compound & symmetry & case & functional & remark & result \\
\hline
CaSn₂O₃ & Pnma, #62 & ultrathin sheet, 2 monolayers & MS0 & - & VBM depth below vacuum 5.0 eV \\
ordered W₀.₅Mo₀.₅S₁.₅Te₀.₅ & R3m, #160 & - & rev-vdW-DF2 & - & calculated largest energy gap near the Fermi level 0.469 eV; calculated energy separation between the highest filled and lowest empty states 0.469 eV \\
Ag₂Al & C2/c, #15 & (001) facet, thickness t = 9.2 Å & r2SCAN+SOC & doubtful: it includes the strain energy of another functional's geometry & surface energy 0.9 J/m^2 \\
InGa₄Bi & P6/mmm, #191 & - & WC & doubtful & electronic density of states near the Fermi level (within about 0.2 eV) 0.338 states/eV per atom \\